Computed values

Br3FNa4 (space group Pm-3m, #221) was studied in DFT-PBEsol, where its crystal density equals 3.090 g/cm³, its ⟨dNN⟩ equals 2.867 Å, its cell parameter a equals 5.733 Å, its average distance between F and its 6 nearest neighbours equals 2.867 Å and its average distance between Br and its 6 nearest neighbours equals 2.867 Å.